{"formula": "diamond cubic silicon", "case": "S substitutional, ground-state structure at each charge state q", "xc": "HSE06", "isotropic principal value of the elastic dipole (positive if it expands the crystal) (charge +1, Fermi level at the valence band top) [eV]": -0.2}